When the (11-20) facet of ordered Cd0.75Zn0.25S (space group R3m, no. 160) (6.0 Å slab) is calculated with PET-OMat-S (machine-learned potential), the surface energy is 0.36 J/m².

We ran r²SCAN+rVV10 on the (11-20) facet of ordered Hg0.2Zn0.8S0.4Te0.6 (space group R3m, no. 160) (4.1 Å slab) and found that its surface energy is 0.26 J/m².

When the (010) facet of AuBi (space group Fddd, no. 70) (9.1 Å slab) is calculated with PBEsol, the surface energy is 0.63 J/m².

We ran r2SCAN on the (10-10) facet of In2AlN3 (space group P-3m1, no. 164) (13.6 Å slab) and found that its surface energy is 2.20 J/m².

We ran PBEsol on the (100) facet of ordered BeSn0.5Ge0.5P2 (space group I-4, no. 82) (7.9 Å slab) (remark: doubtful: the cells may differ in a second way, such as a distortion that only some of them made, so their differences needn't come from the stated change) and found that its surface energy is 1.12 J/m².

When the (11-20) surface of CrMoCN (space group P3m1) (5.6 Å film) is calculated with r2SCAN, the surface energy is 2.93 J/m².

We ran PET-OMat-S (machine-learned potential) on the (110) surface of TiVC (space group I41md) (4.3 Å film) and found that its surface energy is 1.98 J/m².

When the (11-20) facet of InB2P2As (space group P3m1, no. 156) (7.0 Å slab) is calculated with r2SCAN, the surface energy is 0.44 J/m².

When the (100) surface of ZrAl2Si (space group I4/mmm) (7.7 Å film) is calculated with HSE06 (remark: doubtful: it includes the strain energy of another functional's geometry), the surface energy is 1.69 J/m².

We ran PET-OMat-S (machine-learned potential) on the (10-10) facet of Co7Ni2 (space group P-31m, no. 162) (11.0 Å slab) and found that its surface energy is 2.46 J/m².

When the (110) facet of TiTaWAl (space group P4mm, no. 99) (4.6 Å slab) is calculated with r2SCAN, the surface energy is 2.40 J/m².

When the (110) facet of TiW2Mn (space group F-43m, no. 216) (8.6 Å slab) is calculated with optB86b-vdW (remark: doubtful: it includes the strain energy of another functional's geometry), the surface energy is 3.19 J/m².

We ran HSE06 on the (010) facet of double perovskite La2NiRuO6 (11.3 Å slab) and found that its surface energy is 1.26 J/m².

When the (11-20) facet of ordered Hf0.5Zr0.5B2 (space group P6/mmm, no. 191) (6.3 Å slab) is calculated with PBEsol, the surface energy is 3.86 J/m².

We ran PBEsol on the (100) facet of BaTeSe (space group Imm2, no. 44) (8.7 Å slab) and found that its surface energy is 0.46 J/m².

We ran N12 on the (001) facet of CaLa2Zn (space group Immm, no. 71) (12.3 Å slab) and found that its surface energy is 1.02 J/m².

We ran r2SCAN on the (0001) facet of ilmenite-type NaMnCl3 (12.3 Å slab) and found that its surface energy is 0.13 J/m².

We ran GAM on the (010) facet of LaY2RhPd2Sn3 (space group Amm2, no. 38) (12.9 Å slab) (remark: doubtful: it includes the strain energy of another functional's geometry) and found that its surface energy is 1.09 J/m².

We ran LAK on the (001) facet of K2MgH4 (space group I4/mmm, no. 139) (6.7 Å slab) (remark: doubtful: it includes the strain energy of another functional's geometry) and found that its surface energy is 0.18 J/m².

We ran PET-OMAD-S (machine-learned potential) on the (11-20) facet of IrCu3Al6 (space group P3m1, no. 156) (8.3 Å slab) and found that its surface energy is 1.36 J/m².

We ran MACE-MPA-0 (machine-learned potential) on the (11-20) facet of ordered Mg0.5Cd0.5Se (space group R-3m, no. 166) (3.9 Å slab) and found that its surface energy is 0.32 J/m².

When the (101) facet of VMo4Ge3 (space group I4/mcm, no. 140) (4.3 Å slab) is calculated with PET-MAD-S 1.6 (machine-learned potential), the surface energy is 1.86 J/m².

We ran HSE06 on the (110) facet of TiNb (space group P4/mmm, no. 123) (12.1 Å slab) (remark: doubtful: it includes the strain energy of another functional's geometry) and found that its surface energy is 2.21 J/m².

When the (001) facet of AlSiP3 (space group Pnma, no. 62) (9.1 Å slab) is calculated with HSE06, the surface energy is 0.74 J/m².